Computed values

compound; symmetry; method; remark; energy of mixing from V3Ag2 and Hf3Ag2 in the I4/mmm structure [meV/atom]
HfV2Ag2; Cmcm; PBEsol; doubtful: the cell and its end members may not have kept one structure; 21.47
orthorhombic Ag4VHf5; Cmmm, No. 65; PBEsol; doubtful: the cell and its end members may not have kept one structure; 22.43